The point defect Se(I) in SbSI (antimony sulfide iodide) (Pnma) (1 out of 8) was studied in DFT-LDA (remark: doubtful), where its total spin moment per cell equals 0.453 Bohr magnetons and its maximum local spin moment equals 0.218 Bohr magnetons. Within DFT (r2SCAN), a neutral Cs vacancy (site 1 of 3) in Cs3SbAsI9 (P3m1) (28-atom cell) (remark: doubtful: the moment doesn't fit the electron count, so bands are partly filled on this k-mesh) is found to have a total spin moment per cell of 0.887 Bohr magnetons and a maximum local spin moment of 0.090 Bohr magnetons.